BaPd (P63/mmc) | DFT-PBE | net magnetic moment μ: 0.0 Bohr magnetons per atom
Sc5Sn4O8F7 (#12) | r2SCAN+rVV10 | net magnetic moment μ: 0.0 Bohr magnetons per atom
LuNiSi3 (#65) | DFT-r2SCAN | net magnetic moment μ: 0.0 Bohr magnetons per atom
KRhPb4 (#125) | DFT-PBE | net magnetic moment μ: 0.0 Bohr magnetons per atom